First-principles data

compound  system  method  remark  result
Co diffusion along the (11-22)[1-100] symmetric tilt grain boundary in hcp Ru  -  PBEsol  the same calculation in r2SCAN missed its lab check  activation energy for diffusion along [1-100] (including any defect formation energy) 4.52 eV; activation energy for diffusion along [11-2-3] (including any defect formation energy) 3.82 eV; activation energy difference relative to bulk diffusion, along the easiest direction -1.37 eV; activation energy in the easiest direction minus the bulk value, plus the segregation energy -1.47 eV
Si(001)–Si<sub>3</sub>N<sub>4</sub> interface  Si atom (bonded to 4 N at 1.69 to 1.79 Å; 2.8 Å from the defect's centre; 3.1 Å into the amorphous Si3N4 from the interface) at interstitial H (charge +1; 4.2 Å into the amorphous Si3N4 from the interface) in a stack  PBEsol ΔSCF on HSE06 geometries  atoms' shifts narrowly missed their lab check; one small model of the interface; the frozen core made Si's shifts 12% too large in test molecules  Si 2p core-level shift relative to the same atom in the defect-free structure 0.34 eV; initial-state part of the defect-induced Si 2p BE shift (same atom, with vs. without the defect) 0.34 eV; final-state relaxation contribution to the Si 2p BE shift vs. the same atom with no defect 0.00 eV